{"formula": "Si-terminated MoSi2(10-11) slab (hexagonal bulk structure) with CH3CH2CH2CH2 adsorbed", "xc": "optB88-vdW//rev-vdW-DF2", "remark": "the same calculation in rev-vdW-DF2 missed its lab check", "ΔE_form (ref. CH4(g) and H2(g)) [eV]": 1.66}
{"formula": "6-layer stack of BN in Ab Bc Ab Bc Ab Bc stacking", "case": "sites lettered from the bottom, anions in capitals", "xc": "r2SCAN+rVV10", "remark": "not checked against measurements", "E_b per interface [meV Å⁻²]": 21.72}
{"formula": "c-Si (Fd-3m) at a substitutional Al doping level of 9.2×10²⁰ cm⁻³ (atomic fraction 1.85%)", "case": "periodic array of neutral dopants, at the undoped r2SCAN lattice", "xc": "r2SCAN meta-GGA", "remark": "not checked against measurements", "theoretical bandgap shift caused solely by the dopants' lattice strain [eV]": 0.009}
{"formula": "hydroxylated (0001) surface of α-Al2O3 at a bridging OH coverage of 15.3 nm⁻²", "case": "band of the O-H stretch of hydrogen-bonded OH bonded to two Al (one mode per cell) at the reacting site before the step O-H* + SiMe3(NMe2) → O-SiMe3* + HNMe2, 1.4 nm² cell", "xc": "DFT (PBEsol)", "remark": "not checked against measurements; rough, from few k-points", "in-plane IR intensity per cell (x + y) [km/mol]": 700}
{"formula": "gas-phase dissociation Hthd⁻ → (CH3)2CC(OH)CHC(O)C(CH3)3 + CH3⁻", "case": "parent molecule: 2,2,6,6-tetramethyl-3,5-heptanedione (enol)", "xc": "ωB97M-V//ωB97X-D3(BJ)", "remark": "not checked against measurements; more diffuse functions might bind the anion more; the ion is at best metastable; a dipole-bound anion wouldn't show in this basis", "dissociation energy D_0 [eV]": 3.11}
{"formula": "one Ru atom on free-standing monolayer 1H-MoSe2 with one Se vacancy in the upper face", "xc": "rev-vdW-DF2 on r2SCAN+rVV10 geometries", "remark": "the same calculation in r2SCAN+rVV10 missed its lab check", "binding strength at the deepest site, measured from the isolated atom (positive if bound) [eV]": 5.09, "energy at the top of the pass-through barrier, relative to the atom far from the sheet [eV]": -2.48, "energy at the most stable site relative to an adatom on the pristine sheet [eV]": -2.29, "energy at the through-sheet saddle point with respect to an adatom on the defect-free sheet [eV]": 0.32}
{"formula": "freestanding HfO2 membrane with (001) faces and 6 cation layers, derived from the polar oIII polymorph (Pca2_1)", "case": "polar axis c, 1×2 cell, with 2 × (OH⁻ added on the positive face and H⁺ added on the negative face), doped with 2 Lu for Hf and 1 O vacancy per 52 Å² cell, dopants in the outermost cation layer at the polarization's negative face", "xc": "one-shot HSE06 on r2SCAN+rVV10 orbitals and geometries", "remark": "the same calculation in r2SCAN+rVV10 missed its lab check", "segregation energy from the film's middle (negative if favorable) [eV per Lu]": -0.04}
{"formula": "monoclinic HfO2", "sg": "P21/c", "case": "As on O's site, charge 0, spin 1/2, on the O site with 3 Hf at a mean 2.08 Å, about C1 symmetry, nucleus: O with 4 Hf at 2.13 to 2.33 Å, 2.98 Å from the atom with the most spin", "xc": "r2SCAN on HSE06 geometries", "remark": "this charge is never the stable one", "C_Q(¹⁷O) [MHz]": -1.05, "∫(ρ↑ − ρ↓) dV over the atom's Voronoi cell [electrons]": 0.028}
{"formula": "Hf-alloyed SrTiO3 perovskite with 1 Hf on the Ti sublattice per 4 formula units", "case": "(001) film at -2% biaxial strain, space group P4, pseudocubic axes a ≤ b", "xc": "DFT (PBEsol)", "remark": "the same calculation in PBEsol on the r2SCAN+rVV10 structure missed its lab check; for one orientation of the dopants", "ion-clamped dielectric constant in the a direction": 5.68, "optical dielectric constant along the b axis": 5.68, "c-axis electronic dielectric constant": 5.39}
{"formula": "alpha-quartz SiO2", "case": "(H_i–F_i) defect complex, charge 0", "xc": "r2SCAN meta-GGA", "net Bader charge of one silicon atom located 0.6 Å from the centre of the defect [e]": 3.24, "net Bader charge of one oxygen atom located 1.3 Å from the centre of the defect [e]": -1.61, "net Bader charge of one oxygen atom located 1.7 Å from the centre of the defect [e]": -1.61, "net Bader charge of one oxygen atom located 1.8 Å from the centre of the defect [e]": -1.50, "net Bader charge of one oxygen atom located 1.9 Å from the centre of the defect [e]": -1.61, "net Bader charge of one silicon atom located 3.3 Å from the centre of the defect [e]": 3.22}
{"formula": "reaction 1/2 [NiCl2]2(g) + 1/3 SiH3CH3(g) → Ni(s) + 1/3 SiCl3CH3(g) + HCl(g)", "xc": "rev-vdW-DF2", "remark": "this method missed its lab check, putting depositions too far uphill", "reaction energy (electronic) [eV]": -1.76, "reaction free energy ΔG(T = 200 °C, p_i = 1 bar for each gas) [eV]": -1.87, "reaction free energy ΔG(T = 300 °C, p_i = 1 bar for each gas) [eV]": -1.89, "reaction free energy ΔG(T = 400 °C, p_i = 1 bar for each gas) [eV]": -1.91}
{"formula": "cubic Si", "sg": "Fd-3m", "case": "Mg_i at the 90° Shockley partial, Burgers vector 1/6⟨112⟩, line along ⟨110⟩, glide plane (111), core structure: glide set, with the double-period reconstruction, one defect per 15.4 Å of line", "xc": "r2SCAN meta-GGA", "remark": "not checked against measurements", "charge transition level ε(+2/+1) at the dislocation core, relative to the bulk VBM [eV]": 0.28, "charge transition level ε(+2/+1) in the bulk, relative to the VBM [eV]": 0.58}
{"formula": "gas-phase dissociative electron attachment e⁻ + SeCl(NMe2) → Se(NMe2) + Cl⁻", "xc": "B2GP-PLYP-D3(BJ)//ωB97X-D3(BJ)", "remark": "not checked against measurements", "thermochemical onset at 0 K [eV]": -1.03}
{"formula": "gas-phase reaction ZnEt2(CO) → ZnEt2 + CO", "xc": "r2SCAN-D4//PBE0-D3(BJ)", "remark": "not checked against measurements; a ligand is only loosely held", "bond-breaking enthalpy at 298 K [kJ/mol]": 5.6}
{"formula": "gas-phase reaction MoOBr2 → MoBr2 + O", "xc": "ωB97M(2)//PBE0-D3(BJ)", "remark": "not checked against measurements", "reaction enthalpy at 298 K [kJ/mol]": 673.0}
{"formula": "SiC adsorbed on Al/Sc-terminated Al3Sc(111)", "xc": "r2SCAN+rVV10//rev-vdW-DF2", "remark": "the same calculation in rev-vdW-DF2 missed its lab check", "ΔE_form with CH4, SiH4 and H2 gases as the energy reference [eV]": 2.07}